First-principles data

crystal, symmetry, system, theory, remark, highest phonon wavenumber at q = 0 (without LO–TO splitting) [cm-1]
TeSe2, C2/m, "+2% uniaxial strain along [001], other dimensions held", optPBE-vdW, without LO-TO splitting, 190
rubidium gold silicide RbAu3Si, R3m, +0.5% isotropic strain within the (11-20) plane, DFT-HSE06, without LO-TO splitting, 300
magnesium aluminum tin oxide MgAl2SnO6, R3, -, DFT-r2SCAN, without LO-TO splitting, 712
barium iridium nickel oxide Ba2IrNiO6, Fm-3m, +1% isotropic strain within the (001) plane, DFT-HSE06, without LO-TO splitting, 755
ruthenium cobalt silicide RuCo2Si3, P4/mmm, -, DFT-PBEsol, without LO-TO splitting, 446
rubidium silver copper sulfide RbAg2CuS2, I4/mmm, -, optB88-vdW, without LO-TO splitting, 409
Ga4AlAs3N2, C2, under an applied pressure of 16 GPa, HISS, without LO-TO splitting, 723
intermetallic Ag4Mg2InGa, P4/mmm, -, DFT-HSE06, without LO-TO splitting, 227
VMoF6, R-3, +2.25% uniaxial strain along [11-20], DFT-HSE06, without LO-TO splitting, 629
InGaSe2I2, Cm, -0.75% isotropic strain within the (010) plane, PET-OMat-S+D3(BJ) (machine-learned potential), without LO-TO splitting, 250
barium hafnium oxide Ba6HfO8, Fm-3m, under an applied pressure of 1 GPa, DFT-PBEsol, without LO-TO splitting, 552
HfTi2Zn3, P4/mmm, -, DFT-HSE06, without LO-TO splitting, 247